We ran PBEsol on Be substituting for Fe in CoFe [Pm-3m] (1 in 16) and found that its unit-cell parameter a is 2.787 Å, its average of the 8 shortest interatomic distances from the doping site is 2.391 Å and its atomic volume change ΔΩ/Ω0 is -1.155 %. When Sc3Si2 [P4/mbm] is calculated with r2SCAN, the unit-cell parameter a is 7.007 Å and the c lattice constant is 3.949 Å. We ran r2SCAN on Se incorporated on the S sublattice (next to 6 Pb) in Pb3S5Sn2 [C2/m] (1 out of 15) and found that its unit-cell parameter a is 7.256 Å, its b lattice parameter is 20.98 Å, its c lattice constant is 4.187 Å, its average of the 6 shortest interatomic distances from the doping site is 3.039 Å and its atomic volume change ΔΩ/Ω0 is 0.811 %. When In incorporated on the Y sublattice in tetragonal yttrium niobate (1 out of 8) is calculated with HSE06, the unit-cell parameter a is 5.170 Å, the c lattice constant is 10.95 Å, the average of the 8 shortest interatomic distances from the doping site is 2.302 Å and the atomic volume change ΔΩ/Ω0 is -0.944 %. When HfN4Ti5 [P-1] is calculated with r2SCAN, the unit-cell parameter a is 3.056 Å, the b lattice parameter is 6.128 Å and the c lattice constant is 6.685 Å. When CrF6LiSr [P312] is calculated with r2SCAN, the unit-cell parameter a is 5.142 Å and the c lattice constant is 5.236 Å. We ran r2SCAN on Al3As5Ga3P [P1] and found that its unit-cell parameter a is 3.988 Å, its b lattice parameter is 6.906 Å and its c lattice constant is 10.55 Å. We ran r2SCAN on AsAuC2Mn4 [P-6m2] and found that its unit-cell parameter a is 2.989 Å, its c lattice constant is 12.22 Å, its crystallographic density Dx is 9.055 g cm⁻³, its average nearest-neighbour interatomic distance is 2.171 Å and its shortest nearest-neighbor distance is 1.997 Å. We ran r2SCAN on In incorporated on the Pb sublattice (site 2 of 2) in Pb2SeTe [C2/m] (1 out of 18) (remark: doubtful: the cells may differ in a second way, such as a distortion that only some of them made, so their differences needn't come from the stated change) and found that its unit-cell parameter a is 7.762 Å, its b lattice parameter is 13.49 Å, its c lattice constant is 7.858 Å, its average of the 6 shortest interatomic distances from the doping site is 3.149 Å and its atomic volume change ΔΩ/Ω0 is 0.355 %. We ran r2SCAN on Au2Hf2In [P42/mnm] and found that its unit-cell parameter a is 7.546 Å and its c lattice constant is 6.983 Å. We ran r2SCAN+D3(BJ) on Sb incorporated on the Se sublattice (next to 3 Hf) in Hf2S4Se2Zr [P3m1] (1 out of 8) and found that its unit-cell parameter a is 3.674 Å, its c lattice constant is 18.18 Å, its average of the 3 shortest interatomic distances from the doping site is 2.935 Å and its atomic volume change ΔΩ/Ω0 is 0.767 %. When I incorporated on the Te sublattice in Fr2Te2Zn [C2/c] (1 out of 12) is calculated with r2SCAN, the unit-cell parameter a is 10.86 Å, the b lattice parameter is 15.70 Å, the c lattice constant is 7.298 Å, the average of the 2 shortest interatomic distances from the doping site is 3.195 Å and the atomic volume change ΔΩ/Ω0 is 2.022 %. We ran HSE06 on Li3VO4 [P2/c] and found that its unit-cell parameter a is 5.003 Å, its b lattice parameter is 5.810 Å, its c lattice constant is 4.883 Å, its crystallographic density Dx is 3.358 g cm⁻³, its average nearest-neighbour interatomic distance is 1.857 Å and its cell angle beta (conventional cell) is 108.9 deg. We ran r2SCAN+rVV10 on Pd2S3Se [P21] and found that its unit-cell parameter a is 5.647 Å, its b lattice parameter is 5.547 Å and its c lattice constant is 7.586 Å. We ran PBEsol on Bi incorporated on the Te sublattice in lead telluride [Cmcm] (1 out of 16) and found that its unit-cell parameter a is 4.448 Å, its b lattice parameter is 7.723 Å, its c lattice constant is 7.826 Å, its average of the 6 shortest interatomic distances from the doping site is 3.194 Å and its atomic volume change ΔΩ/Ω0 is -0.342 %. When Ti substituting for W in D019 WCo3 [P63/mmc] (1 in 6) is calculated with r2SCAN, the unit-cell parameter a is 5.060 Å, the c lattice constant is 4.072 Å, the average of the 12 shortest interatomic distances from the doping site is 2.540 Å and the atomic volume change ΔΩ/Ω0 is -0.659 %.